Simulation summary

ZnAlSbTe in #160
functional: r²SCAN
volume per atom: 29.1 A^3/atom

Y2CoSi2 in #12
functional: GGA-PBEsol
volume per atom: 18.2 A^3/atom